Formula, Space group, System, Functional, Remark, Frequency of the lowest Γ-point optical mode (negative values denote imaginary frequencies) [cm^-1]
CrCoNi2, P4/mmm, -, PBEsol, doubtful, 196.6
InGa3AlSb5, R3m, -2% biaxial strain in the (0001) plane, r2SCAN, -, 30.05